When the reaction [C4H9S]* + ZnEt2 → Et* + [C4H9S]ZnEt (ZnEt2 = diethylzinc) at a full inhibitor layer of butanethiol (bound by BuSH + OH* → C4H9S* + H2O; 3.3 per nm²), less one molecule per cell, on amorphous HfO2 with 6.7 OH per nm² (1.19 nm² cell) is calculated with ωB97M-V//r2SCAN+rVV10 (remark: not checked against measurements; one patch of a glass that a learned potential made), the TS energy relative to separated reactants is 0.19 eV, the energy barrier with respect to the adsorbed state is 1.00 eV, the reaction energy to the adsorbed products, relative to the separated reactants is 0.11 eV and the E(separated products) − E(separated reactants) is 1.92 eV.